DFT results

Task: estimate the HSE06 result for oxygen vacancy near the a-HfO2/a-InGa3Zn2O8 interface (2.6 Å deep in the a-InGa3Zn2O8 layer measured from interface 2, bonded to 1 Ga, 1 In and 1 Zn) (remark: one site in one model; one charge is only metastable; the glass itself may hold the carrier; not converged with the cell's size; a lower structure may be missing; this method missed its lab check).
Answer: defect level (+2/+1) above EV of a-InGa3Zn2O8 3.59 eV, conduction band minimum of amorphous InGa3Zn2O8 minus the (+2/+1) charge transition level -0.73 eV, defect level (+2/+1) above EV of a-HfO2 3.45 eV, conduction band minimum of amorphous HfO2 minus the (+2/+1) charge transition level 2.11 eV, defect level (+2/0) above EV of a-InGa3Zn2O8 2.98 eV and conduction band minimum of amorphous InGa3Zn2O8 minus the (+2/0) charge transition level -0.12 eV

Q: What does TASK give for missing O atom with N added, near the boundary of amorphous Al2O3 on amorphous InGa3Zn2O8 (z = 0.4 Å into amorphous Al2O3, with z = 0 at interface 2) (remark: one site in one model; includes a wider rearrangement of the stack; an unsure charge correction; the same calculation in HSE06 missed its lab check)?
A: The defect level (+4/+3) above EV of a-InGa3Zn2O8 is 0.37 eV and the defect level (+4/+2) above EV of a-InGa3Zn2O8 is 0.73 eV.